DFT results

## Mn2WB4 (Immm), +1.5% biaxial strain in the (010) plane
DFT-r2SCAN results
DOS within ~0.2 eV of E_F: 0.327 states/eV per atom
spin polarization near the Fermi level: -20.10 %
max. atomic spin moment m_s: 2.390 Bohr magnetons

## Co2FeSi (Pm-3m)
BEEF-vdW results
cell volume per atom: 11.1 Å3/atom

## Cu2HgSiO4 (Pmn21)
PBEsol+D3(BJ) results
remark: doubtful: it includes the strain energy of another functional's geometry
E_f: -1.23 eV atom⁻¹

## Zn4BeSe5 (I-4), on the lattice of BeCd4Se5
PBEsol+D3(BJ) results
direction-averaged hole mass m_h (harmonic mean): 0.229 m₀